Simulation summary

TiNbGe (I4/mmm) was studied in DFT (PBEsol) (remark: without LO-TO splitting), where its top zone-centre optical mode equals 310 cm^-1.

A neutral As-on-Bi antisite in Bi2AsTe (R-3m) (32-atom cell) was studied in r2SCAN meta-GGA, where its mean outward NN displacement Δr around the defect equals -0.238 Å.

In3Al2P3Sb2 (R3m) was studied in PET-OMat-S+D3(BJ) (machine-learned potential), where its volume per atom equals 26.8 A^3/atom.

Cu_Fe in ScFe4Ga (F-43m) (substitution level 1/16) was studied in BEEF-vdW, where its DOS near EF (about ±0.4 eV) equals 0.873 states/eV per atom, its spin polarisation near the Fermi level equals -26.55 %, its net spin magnetization integrated over the cell equals 27.22 μ_B and its highest spin moment of any atom equals 2.027 μ_B.

Within PET-OMat-S (machine-learned potential), CsVSSe2 (P-1) is found to have a bulk modulus K of 17 GPa.

a (110)-oriented Ca2LaNi surface (P4mm) (5.0 Å thin film) was studied in DFT (PBEsol), where its work function φ equals 2.78 eV.

The (11-20) surface of Pb2CdSn2S5 (R-3m) (6.1 Å film) was studied in DFT-LDA, where its work function φ equals 4.78 eV.

Within MS0, WSiGe (P3212) is found to have a volume per atom of 14.0 A^3/atom.

Zr2TaMoC4 (R3m) was studied in SevenNet-l3i5 (machine-learned potential), where its stiffness matrix element C44 equals 172.9 GPa, its ν_VRH equals 0.279, its longitudinal sound velocity vl (polycrystalline) equals 7.229 km/s, its transverse sound velocity vt of the polycrystalline aggregate equals 4.003 km/s and its Debye temperature from elastic constants equals 580.9 K.

Within rMS-RPBEl, NiCu2Al (I-4m2) is found to have a DOS near EF (about ±0.4 eV) of 0.396 states/eV per atom.

Within SevenNet-0 (machine-learned potential), Pd_Au (site 3 of 3) in Sr2Au4Ga3Al (C222) (substitution level 1/12) is found to have a substitutional energy of -0.37 eV.

Within r2SCAN meta-GGA, the (101) surface of Zr4TiZn (P4/mmm) (6.0 Å film) is found to have a DOS near EF (about ±0.2 eV) of 1.202 states/eV per atom.

Within SevenNet-l3i5 (machine-learned potential), Ti3Ag4 (I4/mmm) is found to have a volume per atom of 17.5 A^3/atom.

YLuW2N6 (C2/c) was studied in HSE06 hybrid DFT, where its heat of formation equals -1.05 eV/atom.

Within vdW-DF3-opt2, Y3In3Se2S4 (P1) is found to have a volume per atom of 26.4 A^3/atom.

a (001)-oriented Hf3CoGa3 surface (C2/m) (12.4 Å thin film) was studied in DFT (PBEsol), where its DOS near EF (about ±0.2 eV) equals 0.828 states/eV per atom.